Computed values

crystal	space group	system	functional	remark	result
Ag-Cu compound AgCu$_9$	P4/m, tetragonal	neutral Cu-site vacancy (V$_\text{Cu}$) (next to 12 Cu), cell size N$_{atoms}$ = 30	SOGGA	-	N(E) within ~0.4 eV of E$_F$ 0.296 states/eV per atom
alpha-iron disilicide	-	substitutional Be impurity at the Si site (Be$_\text{Si}$), 1 in every 16 substituted	rMS-RPBEl	-	N(E) within ~0.4 eV of E$_F$ 0.222 states/eV per atom
In2Sb3GaTe9	Cm	-	rev-vdW-DF2	-	N(E) within ~0.4 eV of E$_F$ 0.338 states/eV per atom
Ca-Mg compound Ca$_4$Mg	I4/m, tetragonal	neutral Ca-site vacancy (V$_\text{Ca}$), cell size N$_{atoms}$ = 25	r²SCAN+D3(BJ)-ATM	-	N(E) within ~0.4 eV of E$_F$ 1.045 states/eV per atom
yttrium platinum silicide (Y$_2$PtSi$_3$)	P6/mmm, hexagonal	substitutional Ge impurity at the Si site (Ge$_\text{Si}$), 1 in every 12 substituted	PBEsol	-	N(E) within ~0.4 eV of E$_F$ 0.333 states/eV per atom
palladium gold phosphide (Pd$_3$AuP$_8$)	R$\bar{3}$, rhombohedral	-	PBEsol	-	N(E) within ~0.4 eV of E$_F$ 0.356 states/eV per atom; Voigt–Reuss–Hill shear modulus 72.39 GPa; Young's modulus (Voigt–Reuss–Hill average) 187.3 GPa; C11 239.3 GPa; C12 96.54 GPa; C13 116.1 GPa
Ca-Mg-Sn compound CaMgSn$_6$	P4/mmm, tetragonal	-	HISS	-	N(E) within ~0.4 eV of E$_F$ 0.376 states/eV per atom
Zr-Ti-Ir compound Zr$_3$Ti$_2$Ir$_3$	P6$_3$/mcm, hexagonal	neutral Ti on the Ir site (Ti$_\text{Ir}$), cell size N$_{atoms}$ = 32	r²SCAN+SOC	-	N(E) within ~0.4 eV of E$_F$ 0.974 states/eV per atom
MgPtP	Pmc21	-	r²SCAN	-	N(E) within ~0.4 eV of E$_F$ 0.209 states/eV per atom
Ta$_2$GaC MAX phase	P6$_3$/mmc, hexagonal	substitutional La impurity at the Ta site (La$_\text{Ta}$), 1 in every 16 substituted	r²SCAN	-	N(E) within ~0.4 eV of E$_F$ 0.355 states/eV per atom
Y$_8$C$_4$Bi	C2/m, monoclinic	-	r²SCAN+D3(BJ)-ATM+SOC	-	N(E) within ~0.4 eV of E$_F$ 0.686 states/eV per atom
Co-Ga-Sn compound Co$_5$Ga$_3$Sn$_2$	P2$_1$/m, monoclinic	-	r²SCAN	doubtful: a missing or small moment may come from starting with too little spin, or none	N(E) within ~0.4 eV of E$_F$ 0.984 states/eV per atom
LaCo2B2	I4/mmm	-	r²SCAN	-	N(E) within ~0.4 eV of E$_F$ 0.407 states/eV per atom
La-Co-Sn compound La$_3$Co$_2$Sn$_7$	P2/m, monoclinic	substitutional Ni impurity at the Co site (Ni$_\text{Co}$), 1 in every 4 substituted	PBEsol	-	N(E) within ~0.4 eV of E$_F$ 0.599 states/eV per atom
Hf$_4$TaC$_3$N$_2$	Cm, monoclinic	neutral N on the C site (N$_\text{C}$) (next to 5 Hf and 1 Ta), cell size N$_{atoms}$ = 30	PBEsol	-	N(E) within ~0.4 eV of E$_F$ 0.257 states/eV per atom
Ta-Mn-Ga compound TaMn$_2$Ga	Fm$\bar{3}$m, cubic	substitutional Nb impurity at the Ta site (Nb$_\text{Ta}$), 1 in every 8 substituted	SCAN+rVV10	-	N(E) within ~0.4 eV of E$_F$ 0.572 states/eV per atom; DOS spin polarization near E$_F$ -5.37 %; total spin moment per cell 42.59 Bohr magnetons; maximum local spin moment 3.229 Bohr magnetons
AgCuPS$_4$	I$\bar{4}$, tetragonal	neutral Ag-site vacancy (V$_\text{Ag}$), cell size N$_{atoms}$ = 35	LDA	-	N(E) within ~0.4 eV of E$_F$ 0.590 states/eV per atom
Ti7CN6	C2/m	neutral Ti vacancy (site 1 of 4), 42-atom cell	r²SCAN	-	N(E) within ~0.4 eV of E$_F$ 0.342 states/eV per atom
Pt-Rh-Al compound PtRh$_3$Al$_4$	Im$\bar{3}$m, cubic	-	SCAN	-	N(E) within ~0.4 eV of E$_F$ 0.444 states/eV per atom
strontium tantalum titanium oxide (Sr$_3$Ta$_2$TiO$_9$)	P$\bar{3}$m1, trigonal	substitutional N impurity at the O site (N$_\text{O}$) (next to 2 Ta), with 3.7% nitrogen	HISS	-	N(E) within ~0.4 eV of E$_F$ 0.179 states/eV per atom
TiRh2Si	I4/mmm	-	BEEF-vdW	-	N(E) within ~0.4 eV of E$_F$ 0.554 states/eV per atom
Cu-In compound Cu$_3$In	Immm, orthorhombic	-	LDA	-	N(E) within ~0.4 eV of E$_F$ 0.267 states/eV per atom
MgZr3Sc3Sn	Pm	-	AM05	-	N(E) within ~0.4 eV of E$_F$ 1.274 states/eV per atom
NbSn$_2$S$_3$Se$_3$	P3m1, trigonal	substitutional Cl impurity at the Se site (Cl$_\text{Se}$) (site 1 of 3), 1 in every 12 substituted	r²SCAN+D3(BJ)	doubtful: the average over energy may be far from the value at the Fermi level itself, and can even change the other way	N(E) within ~0.4 eV of E$_F$ 0.204 states/eV per atom